First-principles data

low-density amorphous InGaZnO4 (5.53 g/cm³), O atom (bonded to 2 In and 1 Ga; to 3 In and 1 Ga without the defect; 2.71 Å from the defect) at an O vacancy holding one H (charge -1; as H on metal; the missing O was bonded to 3 In and 1 Ga; nearest metals Ga at 1.9 Å, In at 2.6 Å, In at 2.7 Å, In at 3.1 Å and Ga at 3.2 Å) / LAK on r2SCAN geometries (remark: such values missed their lab check; a learned potential made the glass; metals trap two of the electrons, and in HSE06 such forms are almost never as stable as charge +1; includes a lasting rearrangement of the glass) / C_Q(¹⁷O) 5.02 MHz
Sn on Ti's site in amorphous Ti42C17N41, mean over sites / RPBE on r2SCAN geometries (remark: not checked against measurements; a learned potential made the glass; some hops differ from the host atom's; sites were chosen for an easy hop of the host's atom) / solute–vacancy binding energy for an adjacent Ti vacancy (positive = attraction) 0.75 eV
a-GaZnO (Ga:Zn = 1:2), O atom (bonded to 1 Ga and 3 Zn; 3.80 Å from the defect) (the higher in coupling of 2 such) at interstitial H (charge +1; as a hydroxyl; nearest metals Ga at 2.4 Å, Zn at 2.5 Å, Zn at 2.5 Å, Zn at 2.6 Å and Zn at 2.8 Å) / LAK on r2SCAN geometries (remark: such values missed their lab check; a learned potential made the glass; includes a lasting rearrangement of the glass; the sign means little, as η is near 1) / C_Q(¹⁷O) 3.34 MHz
a-GaZnO (Ga:Zn = 5:1), Ga atom (neighbours O at 1.80, 1.85 and 1.90 Å; H at 1.58 Å; nearest metal Ga at 3.08 Å; 1.58 Å from the defect) at an O vacancy holding one H (charge +1; as H on metal; the missing O was bonded to 3 Ga; nearest metals Ga at 1.8 Å, Ga at 2.0 Å, Ga at 2.0 Å, Zn at 3.2 Å and Ga at 3.4 Å) / HSE06 on r2SCAN geometries (remark: such values missed their lab check; a learned potential made the glass; includes a lasting rearrangement of the glass) / ⁷¹Ga quadrupole coupling C_Q (eQV_zz/h) -22.6 MHz / quadrupolar asymmetry parameter η_Q 0.47
Ge3≡Ge• dangling bond near the SiO2/Ge(001) interface, 0.7 Å into the Ge from interface 1, total charge 0, reaction: Ge• + HF → Ge-F + H / r2SCAN + harmonic transition-state theory (remark: one path at one site in one model; the released atom ends up bonded, not free; an end point may not be fully relaxed; only H's modes are counted; no tunnelling; not checked against measurements) / hydrogen/deuterium rate ratio of the forward reaction at 125 °C 5.3 / hydrogen/deuterium rate ratio of the forward reaction at 400 °C 2.7 / hydrogen-to-deuterium isotope effect on the backward reaction rate at 125 °C 2.5 / hydrogen-to-deuterium isotope effect on the backward reaction rate at 400 °C 1.8
gas-phase reaction Mg(OiPr)2 + H2O → Mg(OH)(OiPr) + iPrOH / r2SCAN-D4//PBE0-D3(BJ) (remark: not checked against measurements) / 298 K reaction enthalpy 1.4 kJ/mol
diffusion of the interstitial C along the Σ5 (210)[001] symmetric tilt grain boundary in CsCl-type NiAl / DFT (PBEsol) (remark: not checked against measurements) / migration energy barrier in the [001] direction 1.18 eV / migration energy barrier in the [1-20] direction 1.25 eV / lowest-direction migration energy relative to bulk 0.76 eV / migration barrier in the easiest direction minus the bulk's, plus the segregation energy -1.10 eV
monoclinic hafnium(IV) oxide, tungsten replacing hafnium, N↑ − N↓ equivalent to 2 μB at q = -2 and 1 μB at q = -3, higher-lying local minimum at q = -2 / HISS (remark: one charge is never the lowest (negative U); the same atoms are lower as another defect; one vibration describes it poorly; the host also self-traps holes; such values missed their lab check) / PL FWHM (0 K, hole capture, initial charge -3) 0.45 eV
gas-phase reaction GaBr3(NCMe) → GaBr3 + MeCN, NCMe: acetonitrile / a collision-limit estimate on ωB97M(2)//PBE0-D3(BJ) (remark: not checked against measurements) / log10 of the upper limit to the high-pressure-limit rate constant (s⁻¹) at 200 °C 8.5 / log10 of the upper limit to the high-pressure-limit rate constant (s⁻¹) at 300 °C 10.1 / log10 of the upper limit to the high-pressure-limit rate constant (s⁻¹) at 400 °C 11.2
Ti(CH3CH(CH3)O)3(CH3C(CH3)O) adsorbed on Si-terminated C49-TiSi2(021) (axes a < c < b) / rev-vdW-DF2 / longest Ti-O bond length in the adsorbate 1.99 Å / longest C-O bond length in the adsorbate 1.47 Å
α-Al2O3 (R-3c), C on O's site next to N on O's site, charge +3, atom: N with 1 C at 1.29 Å and 3 Al at 1.93 to 2.15 Å, part of the defect / HSE06 ΔSCF on r2SCAN geometries (remark: such values missed their lab check) / N 1s BE shift referenced to the nitrogen-on-oxygen defect with charge -1 5.53 eV
wurtzite ZnO (P63mc), Cu on Zn's site next to interstitial H, charge +1, spin 1/2, about Cs symmetry, nucleus: Cu with 3 O at 1.84 to 1.90 Å and 1 H at 1.99 Å, part of the defect and with the most spin / DD-PBE0 on HSE06 geometries / net unpaired spin inside the atomic Voronoi polyhedron 0.701 electrons